{"compound": "Ag2CdGeTe4", "space_group": "P-42m", "method": "HSE06 with spin-orbit coupling", "energy gap E_g from HSE06 with spin-orbit interaction [eV]": 0.00, "signed inversion gap at the HSE06 level (positive if normal, negative if inverted) [eV]": 0.17}
{"compound": "tetragonal intermetallic Fe2PdPt", "space_group": "P4/mmm", "method": "r2SCAN", "modulus of rigidity [GPa]": 81, "Young's modulus E [GPa]": 214}
{"compound": "orthorhombic intermetallic Co2Be", "space_group": "Pnma", "method": "r2SCAN", "atomic volume [Å3/atom]": 10}
{"compound": "monoclinic Ge3WN6", "space_group": "Pm", "method": "r2SCAN", "formation energy [eV/atom]": -0.3}
{"compound": "monoclinic copper iron indium oxide (CuFeInO4)", "space_group": "P2/m", "method": "r²SCAN+U+rVV10", "modulus of rigidity [GPa]": 53, "Young's modulus E [GPa]": 145}
{"compound": "monoclinic indium orthovanadate (InVO4)", "space_group": "C2/c", "method": "r2SCAN", "magnetic moment [Bohr magnetons per atom]": 0.0}
{"compound": "monoclinic scandium vanadium tungsten oxide (ScVWO7)", "space_group": "P2_1/c", "method": "r²SCAN+rVV10", "calculated band gap E_g [eV]": 2.8}
{"compound": "La2O3", "space_group": "Pnma", "system": "(013) surface", "method": "r2SCAN", "surface energy γ [J/m^2]": 0.9}
{"compound": "monoclinic gold gallium silicide (Au2GaSi2)", "space_group": "P2_1/m", "method": "r2SCAN", "formation energy [eV/atom]": -0.1}
{"compound": "tetragonal KSrV2O5F", "space_group": "P4/mmm", "method": "r2SCAN", "B_0 [GPa]": 160}
{"compound": "rhombohedral NaTlBr2F2", "space_group": "R-3m", "method": "HSE06", "calculated lowest direct bandgap [eV]": 2.10, "calculated band gap including spin-orbit coupling [eV]": 1.91}
{"compound": "monoclinic hafnium germanide (Hf6Ge)", "space_group": "C2/m", "method": "r2SCAN", "theoretical density [g cm⁻³]": 12.93, "energy relative to the most stable decomposition products [meV per atom]": 52, "energy of cohesion [eV/atom]": 6.26, "N(E_F) [per eV per atom]": 0.61}
{"compound": "monoclinic zirconium niobium molybdenum nitride (ZrNbMoN5)", "space_group": "P2_1/c", "method": "r2SCAN", "formation energy [eV/atom]": -1.0}
{"compound": "orthorhombic calcium iron carbide (CaFeC2)", "space_group": "Amm2", "system": "double counting: fixed, bands: r2scan, kelvin: 600", "method": "r²SCAN+DMFT at 600 K with a fixed double counting, paramagnetic", "charge gap of the paramagnetic DMFT solution [eV]": 0.0, "maximum persistent local magnetic moment along one axis in the paramagnetic state (DMFT) [Bohr magnetons]": 0.86, "largest instantaneous local magnetic moment along one axis from DMFT [Bohr magnetons]": 1.92}
{"compound": "monoclinic gallium carbide (GaC)", "space_group": "P2_1/c", "method": "r²SCAN+rVV10", "formation energy [eV/atom]": 0.1}
{"compound": "wurtzite manganese mononitride", "method": "r2SCAN", "formation energy [eV/atom]": -0.4}